r2SCAN+SOC predicts that Cs2GeP2 [Ibam] (-1.2% biaxial strain in the (100) plane) has a computed smallest direct gap of 1.925 eV.
mBEEF gives PdZr2N [P63/mmc, No. 194] a density of states within about 0.2 eV of the Fermi level of 0.782 states/eV per atom.
r2SCAN-L predicts that AlHfC2 [P4/mmm, No. 123] has a volume of 11.4 Å³/atom.
DFT-PBEsol predicts that PdPtAl2 [P4/mmm, No. 123] (remark: doubtful) has a Drude plasma energy (along c) of 7.609 eV.
r2SCAN+SOC gives ZnGa2In [R-3m, No. 166] (fixed InGa2Al cell) a density of states within about 0.2 eV of the Fermi level of 0.379 states/eV per atom and a mean Fermi velocity of 13.45 10⁵ m/s.
SevenNet-l3i5 (machine-learned potential) gives Hf2Zr2CN3 [P3m1] a bulk modulus of 248 GPa.
SG4 gives RuNi3Nb8 [C2/m, No. 12] (remark: doubtful: the cell and its end members may not have kept one structure) an energy of mixing from Nb2Ru and Nb2Ni in the I4/mmm structure of 41.23 meV/atom.
DFT-HSE06 predicts that Zn2GeSiSb2As2 [C2, No. 5] has an electron effective mass of 0.15 m_e.
TM gives ScAlF6 [Fm-3m] (remark: doubtful) a hole mass (harmonic mean over directions) of 2.968 m_e.
r2SCAN+SOC gives RuPbTeO6 [P312, No. 149] ((0001)-plane biaxial strain: -2%) a largest spin moment on one atom of 1.477 μB and a largest orbital moment on one atom, in size of 0.028 μB.
DFT-PBEsol gives Na4CsH5 [C2/m, No. 12] a transverse speed of sound in a polycrystal of 2.392 km/s and an elastic Debye temperature of 299.6 K.
DFT-HSE06 predicts that Au2Zr [I4/mmm, No. 139] (remark: without LO-TO splitting) has a highest zone-center phonon of 190 cm-1.
HSE12s gives Hf5Si [R32] a lowest optical phonon at the zone centre (negative if imaginary) of 30.04 cm⁻¹.
HISS+SOC predicts that Al2Ga5SbAs6 [R3m, No. 160] (+2% uniaxial strain parallel to [11-20]) has a volume of 23.5 Å³/atom.
DFT-r2SCAN predicts that RuMo2 [I4/mmm, No. 139] (fixed Ta2Ru cell) has a resistivity times mean free path, ρλ (in the basal plane) of 5.112 10⁻¹⁶ Ω m².
PET-MAD-S 1.6 (machine-learned potential) gives LiBrF6 [R-3m, No. 166] an elastic constant C11 of 8.07 GPa, an elastic constant C12 of 9.48 GPa, an elastic constant C13 of 11.92 GPa, an elastic constant C33 of 73.15 GPa and an elastic constant C44 of 7.36 GPa.